Calculated properties

Within LDA, CuNCO (space group Cm) (+1.2% uniaxial strain along [010]) is found to have an electron effective mass of 1.53 electron masses.

tetragonal ScSiGeTaO8 (space group No. 119) (+1.6% biaxial strain in the (001) plane) was studied in GGA-PBEsol, where its electron effective mass equals 2.03 electron masses.

orthorhombic AgHgSI (space group No. 51) (+2.4% biaxial strain in the (001) plane, other dimensions held) was studied in SCAN, where its electron effective mass equals 0.28 electron masses.

Within HSE06+D3, triclinic C10H6Te2 (space group No. 2) (-3.6% biaxial strain in the (001) plane) is found to have an electron effective mass of 1.52 electron masses.

Within SOGGA11, monoclinic Sc2O3 (space group No. 12) (+2.4% shear strain between [001] and [010]) (remark: doubtful) is found to have an electron effective mass of 3.03 electron masses.

BaGa4O7 (space group Pmn21) was studied in GGA-PBEsol, where its electron effective mass equals 0.33 electron masses.

Within GGA-PBEsol, orthorhombic SrPb2Te3 (space group No. 71) is found to have an electron effective mass of 0.15 electron masses.

orthorhombic ordered Ge0.5Si0.5O2 (space group No. 43) (+3% uniaxial strain along [001], other dimensions held) was studied in MS0, where its electron effective mass equals 0.48 electron masses.

Within PBEsol+U, trigonal LaMnSbO6 (space group No. 149) is found to have an electron effective mass of 1.58 electron masses.

Within LDA, monoclinic Sr2MgBr6 (space group No. 12) is found to have an electron effective mass of 0.32 electron masses.

Within r²SCAN, orthorhombic Ag2SnTe3 (space group No. 36) (remark: doubtful: the gap is so narrow that the bands may be inverted) is found to have an electron effective mass of 0.05 electron masses.

monoclinic RbInP (space group No. 12) was studied in HLE17, where its electron effective mass equals 0.29 electron masses.

Within LDA, TlMgSbBr6 (space group P312) is found to have an electron effective mass of 0.99 electron masses.

Within HSE, LiAlSe2 (space group I-42d) is found to have an electron effective mass of 0.39 electron masses.

LiNbRhAl (space group F-43m) was studied in rSCAN (remark: doubtful: the gap is so narrow that the bands may be inverted), where its electron effective mass equals 0.24 electron masses.

monoclinic Al2SSe2 (space group No. 9) was studied in r²SCAN, where its electron effective mass equals 0.27 electron masses.